When hcp Hf (+1% biaxial strain parallel to (10-10), zero out-of-plane strain) is calculated with GGA-PBEsol (remark: without LO-TO splitting), the top zone-centre optical mode is 95 1/cm.
We ran r2SCAN+D3(BJ) on BrGa (C2/m, no. 12) (same cell size and shape as GaCl) (remark: without LO-TO splitting) and found that its top zone-centre optical mode is 343 1/cm.
We ran GGA-PBEsol on Nb3Pt2Ti3 (Pmm2, no. 25) (remark: without LO-TO splitting) and found that its top zone-centre optical mode is 338 1/cm.
We ran r2SCAN meta-GGA on BrF2Na (P6_3/mmc, no. 194) (remark: without LO-TO splitting) and found that its top zone-centre optical mode is 519 1/cm.